First-principles data

crystal  system  theory  remark  thermodynamic charge-state transition energy (+1/0) from the top of the germanium valence band [eV]  thermodynamic charge-state transition energy (0/-1) from the top of the germanium valence band [eV]
interstitial H near the interface of GeO2 on Ge(110)  5.6 Å into the amorphous GeO2 from interface 2, bonded to 1 O at charge +1, bonded to 1 O at charge -1  TASK  one site in one model; a metastable level in HSE06; its rebonding leaves an atom further out short of a bond; the H stays a proton, with its electrons on the stack's own atoms; the same calculation in HSE06 missed its lab check  0.65  0.35